Q: What does AM05 give for LaNi2P2 (I4/mmm, tetragonal)?
A: The average DOS within approximately ±0.2 eV of the Fermi level is 0.365 states/eV per atom.

Q: What does r2SCAN meta-GGA give for Zr3RuCd2 (P4/mmm, tetragonal) (on the lattice of Ti3RuCd2) (remark: without LO-TO splitting)?
A: The highest optical phonon frequency at Γ is 262 1/cm.